First-principles data

When TaMo$_{4}$ (110) (space group I4/m, no. 87) (5.0 Å thick film) is calculated with DFT (LDA), the work function φ is 4.16 eV. When a free-standing 2D crystal of boron nitride is calculated with DFT-PBEsol, the E$_{vac}$ − E$_{CBM}$ is 1.26 eV. We ran DFT (LDA) on a free-standing 2D crystal of PbSnO$_{2}$ (space group P4/nmm, no. 129) (2 layers thick) and found that its calculated energy gap is 1.28 eV. When the (100) surface of Ir2GeSi (space group P21) (4.8 Å film) is calculated with DFT-PBE, the calculated energy gap is 0.00 eV. When TiMo$_{2}$Si$_{6}$ (001) (space group C222, no. 21) (19.5 Å thick film) is calculated with DFT (LDA), the calculated energy gap is 0.00 eV. In experiments on MgO (rock-salt, Fm-3m), the band gap is 7.8 eV (approximate). When MgO (space group F-43m) is calculated with MS2, the calculated energy gap is 3.91 eV. When In$_{3}$P$_{2}$As (space group Imm2, no. 44) is calculated with PET-OMat-S (machine-learned potential), the volume per atom is 27.5 Å3/atom. We ran vdW-DF-cx on RbSn$_{3}$ (0001) (space group P6$_{3}$/mmc, no. 194) (10.7 Å thick film) (remark: doubtful: it includes the strain energy of another functional's geometry) and found that its γ$_{surf}$ is 0.34 J/m². When Sb$_\text{Se}$ (site 2 of 3) in Pb$_{4}$SnSe$_{5}$ (space group R$\bar{3}$m, no. 166) (substitution level 1/20) is calculated with DFT-PBEsol, the unit cell dimension a is 4.288 Å, the unit-cell parameter c is 52.77 Å, the average distance from the impurity site to the 6 nearest atoms is 3.068 Å and the relative variation of the volume per atom is 0.165 %. When L1₁-ordered PtCu (10$\bar{1}$0) (5.4 Å thick film) is calculated with DFT-PBEsol, the calculated energy gap is 0.00 eV. We ran DFT-PBE on Sn$_\text{Al}$ in GaAlAs$_{2}$ (space group P$\bar{4}$m2, no. 115) (+2% (001) epitaxial strain, dopant fraction 1/8) and found that its calculated widest DOS gap near the Fermi level E$_{F}$ is 0.483 eV and its calculated HOMO-LUMO energy gap ΔE$_{HL}$ is 0.000 eV. We ran DFT-PBEsol on Si$_\text{i}^{×}$ in α-strontium disilicide (24-atom host supercell) and found that its displacement d$_{max}$ of the most displaced host atom is 1.218 Å. We ran PW91 on titanium nitride (001) (12.7 Å thick film) and found that its N(E) within ~0.2 eV of E$_{F}$ is 0.375 states/eV per atom. When Zn$_\text{Ga}$ (site 1 of 3) in Ga$_{3}$AlO$_{6}$ (space group R3, no. 146) (substitution level 1/12) is calculated with DFT-PBE, the total magnetization of the cell is 1 Bohr magnetons and the largest atomic spin magnetic moment is 0.095 Bohr magnetons. We ran DFT-PBEsol on BaCu$_{2}$Ga (11$\bar{2}$0) (space group R$\bar{3}$m, no. 166) (8.7 Å thick film) and found that its work function φ is 3.11 eV. We ran PBE+D3 on BiCuSeO (100) (space group P4/nmm, no. 129) (5.9 Å thick film) (remark: doubtful: it includes the strain energy of another functional's geometry) and found that its γ$_{surf}$ is 0.82 J/m².